DFT results

When AlSi6 in R-3m is calculated with r2SCAN, the formation energy is 0.1 eV/atom.
We ran r2SCAN on ThTcSi in P4/nmm and found that its formation energy is -0.7 eV/atom.